monoclinic InGaZnO4 (P2/m, monoclinic), Va_In, ordered cation arrangement, most stable geometry at each charge q / r²SCAN (remark: a doubtful state; not checked against measurements) / Ω_rel at q = 0: 4.7 Å^3
initially unpassivated aluminum (100) surface with fluorine adsorbed to an areal density of 6.3 atoms/nm², reaction 1/2 F2(g) → F(surface), simulation cell with a 1.27 nm² cross-section parallel to the surface / RPBE//r2SCAN+rVV10 (remark: r2SCAN+rVV10 missed its lab check; a rebuilt layer, which a real surface needn't reach) / coverage-averaged reaction energy, 0 → this coverage: -4.18 eV / interval-averaged reaction energy (coverage from 3.1/nm² to the current coverage): -4.23 eV